{"formula": "BaCaAg2P2", "sg": "P-3m1", "xc": "r²SCAN", "remark": "doubtful: the gap is so narrow that the bands may be inverted", "conduction-band effective mass [m0]": 0.62}
{"formula": "Ba2LuPO6", "sg": "Fm-3m", "xc": "PBEsol", "conduction-band effective mass [m0]": 0.41}